Calculated properties

Ra2AsI in R-3m, #166, uniaxial ε_[11-20] = -3%, ε_⊥ = 0 by PET-MAD-S 1.6 (machine-learned potential) => total energy per atom referenced to zero strain 4.980 meV per atom, applied uniaxial stress (σ > 0 for tension) -1.096 GPa
intermetallic SrNiAuAg in R3m, #160 by PBEsol (remark: without LO-TO splitting) => highest-frequency Γ mode without LO–TO splitting 212 cm⁻¹
intermetallic BaZn2Al3 in P6/mmm, #191 by r2SCAN => D(E) averaged from about 0.2 eV below to about 0.2 eV above E_F 0.405 states/eV per atom, intraband plasma frequency ω_p (isotropic average) 5.949 eV, unscreened plasma energy in the basal plane 5.862 eV, free-carrier plasma energy in the c direction 6.120 eV, orientation-averaged ρλ product 12.67 10⁻¹⁶ Ω m², ρλ figure of merit for basal-plane transport 12.65 10⁻¹⁶ Ω m²
In2GaAlSb3P in P1 by PBEsol+D3(BJ) (remark: doubtful: the gap is so narrow that the bands may be inverted) => hole effective mass (harmonic mean over directions) 0.050 m₀
CMn2 in P-3m1, #164, with the lattice vectors of CV2 by PBEsol => lowest zone-centre optic mode frequency (negative when imaginary) 165.2 cm⁻¹
intermetallic Pd3Sn4 in C2/m, #12 by r2SCAN => formation energy per atom -0.43 eV/atom
intermetallic Hf6NiPt in Pm-3, #200 by WC (remark: doubtful: it includes the strain energy of another functional's geometry) => formation energy per atom -0.28 eV/atom
TaNb3B4 in Cm by r2SCAN => volumetric mass density 9.183 g cm⁻³, average nearest-neighbor distance ⟨d_NN⟩ 2.144 Å, unit-cell edge length a 6.586 Å, lattice constant b 6.327 Å, unit-cell edge length c 4.665 Å, β (conventional cell) 110.7 degrees